compound, space group, system, method, remark, result
ZnO, -, point defect Sc_Zn, r2SCAN, -, "distance from the Sc atom to its nearest neighbour, O (charge +1) 1.99 Å; displacement of the Sc atom from the lattice site (charge +1) 0.03 Å"
β-Si₃N₄, -, "point defect Ge_Si, with the pure elements as reservoirs", HSE06, not checked against measurements, formation energy with Fermi level in mid gap 2.60 eV; most stable charge with Fermi level in mid gap 0.00 e; formation energy with Fermi level at valence band top (charge 0) 2.60 eV; formation energy with Fermi level at valence band top (charge -2) 12.08 eV
SiH₂N(CH₃)₂* → N(CH₃)₂* + SiH₂* on Si-terminated TaSi₂(101̄2), -, -, harmonic transition-state theory on r2SCAN+rVV10//rev-vdW-DF2, "the same calculation in rev-vdW-DF2 missed its lab check on barriers; the barrier may be too low, as DFT didn't follow the whole path", "log10 of the forward rate constant in s⁻¹ (200 °C) 7.4; log10 of the forward rate constant in s⁻¹ (300 °C) 8.3; log10 of the forward rate constant in s⁻¹ (400 °C) 9.0; log10 of the backward rate constant in s⁻¹ (300 °C, per site at unit coverages) 7.0"
α-quartz SiO₂, -, "Al_Si-Fᵢ pair, charge +1, spin 1/2, about C1 symmetry, nucleus: O with 2 Si at 1.60 to 1.63 Å, 2.52 Å from the atom with the most spin", DD-PBE0 on HSE06 geometries, "a lower, rearranged state exists; HSE06, which gave the structure, may spread the hole too far", isotropic ¹⁷O hyperfine coupling a -15.6 MHz; axial ¹⁷O hyperfine coupling b (A∥ = a + 2b) -13.3 MHz; quadrupole coupling eQVzz/h of ¹⁷O -5.15 MHz; net spin on the atom (in its Voronoi cell) 0.070 electrons
2H-WS₂, -, point defect Zr_W, HSE06, -, highest stable charge 0.00 e; lowest stable charge -2 e
isolated slab with 6 metal-atom layers built from bulk P21/c Hf₀.₅Zr₀.₅O₂ in the (1̄11) orientation, -, "Hf and Zr in alternate planes, bare, doped with 1 Ge for Hf per 44 Å² cell, dopants in the outermost cation layer", PBEsol on r2SCAN+rVV10 geometries, not checked against measurements, solution energy (taking up rutile GeO2 and giving off monoclinic HfO2) 0.480 eV per Ge; change on doping in the vacuum-level step (face near the dopants minus far face) -0.17 eV
a-InGaZnO₄ with OH coverage of 6.9 nm⁻², -, "surface Zn atom (bonded to 4 O; 0.8 Å below the adsorbate-free surface's top heavy atom) beside intact adsorbed MgCp2, coverage 0.86 per nm²", r2SCAN ΔSCF on r2SCAN+rVV10 geometries, "its lab check passed, but had no case like this; one small patch, and a learned potential made the glass; the surface is metastable, as it has a lower form; partly dissociated, with a bond stretched by over 18%; a bond of the surface opens", core-level Zn 2p3/2 binding-energy shift (relative to the substrate's own line) 0.34 eV; initial-state part of the Zn 2p3/2 shift (relative to the substrate's own line) 0.07 eV; final-state (screening) part of the Zn 2p3/2 shift (relative to the substrate's own line) 0.27 eV
reaction of S(O)₂(OH)(OOH) with Si(OH)₃(CH₂SiH₃) in water to give H₂SO₄ and Si(OH)₃(OCH₂SiH₃), -, "undissociated molecules at 1 mol/L in pure water, no explicit solvent", r2SCAN-D4/SMD//B3LYP-D4, checked against only a few measurements, Gibbs energy of reaction at 25 °C -318.1 kJ/mol
hydrogen-terminated silicon (111) with one hydrogen atom on every surface atom, -, "band of the rock of CH3 bonded to N (mixed with the rock of CH3 bonded to C; the lower in wavenumber of 2 such; 6 modes per cell) at the reacting site after the step Si-H* + Hf(NEtMe)4 → Si-Hf(NEtMe)3* + HNEtMe, 1.2 nm² cell", rev-vdW-DF2, the product may have lower forms, harmonic wavenumber (intensity-weighted mean) 1077 cm-1
Ru(EtCp)2 adsorbed on bare β-Mo2N(001), -, "coverage 0.69 per nm², intact", vdW-DF2, "partly dissociated, with a bond stretched by over 18%; the surface is metastable, as it has a lower form", shortest bond from adsorbate Ru to surface Mo 2.76 Å
an SnS-type monolayer of GeS, -, "at +4% strain along the armchair axis with the other axis held, relaxed from a polar start", PBEsol with spin-orbit coupling, not checked against measurements, valence band maximum relative to the vacuum above (at 0.74 of the way from Γ to X) -4.876 eV; conduction band minimum relative to the vacuum above (at 0.80 of the way from Γ to Y) -3.451 eV
gaseous Fe(CO)(NO)⁻, -, "singlet, anion of: carbonyl(nitrosyl)iron", r2SCAN-D4//ωB97X-D3(BJ), "the triplet is spin-contaminated, so the true gap may differ much", electronic energy of the triplet relative to the singlet 0.17 eV
OsAl, Pm-3m, interstitial N, PBEsol + defect scattering theory, not checked against measurements; spin-orbit coupling would change it, residual resistivity in the dilute limit 3.53 μΩ cm per at.%
"In-Ga-Zn oxide (amorphous, 5:1:3 metal atomic ratio)", -, "O atom (bonded to 2 In and 1 Zn; 2.59 Å from the defect) at interstitial H (charge +1; as a hydroxyl; nearest metals Zn at 2.3 Å, Zn at 2.6 Å, In at 2.6 Å, In at 2.6 Å and Ga at 2.8 Å)", r2SCAN, such values missed their lab check; a learned potential made the glass, quadrupole coupling C_Q of ¹⁷O 4.07 MHz; field-gradient asymmetry η 0.60
clean Co(0001), -, "surface Co atom (bonded to 9 Co, and to Cl and Hf of the adsorbate; 0.1 Å above the adsorbate-free surface's top heavy atom) beside the adsorbed product of the step HfCl4 → HfCl3* + Cl*, coverage 1.19 per nm²", r2SCAN on r2SCAN+rVV10 geometries, the product may have lower forms, "Bader charge of Co (ground state) 0.08 e; Bader charge of Co (with the core hole, counting its charge) -0.03 e; local spin moment of Co (ground state) 1.86 μB; local spin moment of Co (with the core hole) 0.52 μB"
monoclinic HfO₂, "P2₁/c, no. 14", "point defect Ti_Hf, with the pure elements as reservoirs", r2SCAN with HSE06 band edges, not checked against measurements, formation energy with Fermi level in mid gap 1.85 eV; most stable charge with Fermi level in mid gap 0.00 e
Al substituting for W at the (103)[010] symmetric tilt grain boundary in C11b WSi2, -, one solute atom per 1.00 nm², r2SCAN, not checked against measurements, Rice-Wang change in the work of separation per solute atom (negative if embrittling) (solute at its most stable site on either fracture surface) -2.64 eV; change in the work of separation per area (solute at its most stable site on either fracture surface) -0.42 J/m²; free-surface segregation energy from a substitutional site in bulk WSi2 (negative if bound) (solute at its most stable site on either fracture surface) -3.72 eV
"4H-SiC(0001), with one H on each top Si atom", -, "etch step (*C)3SiH + HF(g) → (*C)2SiHF + *CH (HF breaking the Si-C back bond), 0.98 nm² cell", transition-state theory on RPBE//r2SCAN+rVV10, r2SCAN+rVV10 missed its lab check on barriers; on the hexagonally stacked one of this polytype's two terraces, "log10 of the rate of crossing the barrier in s⁻¹ (from the gas at 1 Torr, per free site, 25 °C) -40.0; log10 of the rate of crossing the barrier in s⁻¹ (from the gas at 1 Torr, per free site, 250 °C) -21.7; log10 of the rate of crossing the barrier in s⁻¹ (from the gas at 1 Torr, per free site, 600 °C) -11.8"
polar orthorhombic (Pca21) ZrO2, -, "(111) film at -3% biaxial strain, uniform polarization reversal through the tetragonal structure", PBEsol, not checked against measurements; the tetragonal structure is distorted, switching barrier 21.7 meV per formula unit; spontaneous polarization (half the charge switched along c) 60.5 μC/cm²
Os2Al3, I4/mmm, off-center O on Os's site, r2SCAN, -, relaxation volume (245-site supercell) 1.1 Å³; distance from the defect atom to the nearest Al atom 1.78 Å; displacement of the O defect atom from the center of its site 1.30 Å; Bader charge of the O defect atom -1.91 e
Ag, "Fm3̄m, no. 225", "suspended 1.31 nm diameter [100]-oriented nanowire, 32 atoms per repeat, 300 K, current along the wire", PBEsol + non-self-consistent spin-orbit coupling on rescaled r2SCAN geometries, not checked against measurements, ballistic conductance (Fermi level shifted by -0.2 eV) 10.6 G₀; ballistic conductance (Fermi level shifted by -0.1 eV) 11.0 G₀; ballistic conductance (Fermi level shifted by +0.1 eV) 13.8 G₀; ballistic conductance (Fermi level shifted by +0.2 eV) 12.8 G₀
gaseous OsCp⁺, -, cation of: (cyclopentadienyl)osmium, ωB97M-V//ωB97X-D3(BJ), -, ground-state spin multiplicity 1
gas-phase dissociative ionization e⁻ + SbH2(SMe) → SbH(SMe) + H⁺ + 2 e⁻, -, -, B2GP-PLYP-D3(BJ)//ωB97X-D3(BJ), not checked against measurements, thermochemical threshold energy at 0 K 16.14 eV
Σ75 (7-51)[11-2] symmetric tilt grain boundary in rock-salt HfN, -, -, RPBE, not checked against measurements, grain boundary energy 1.640 J/m²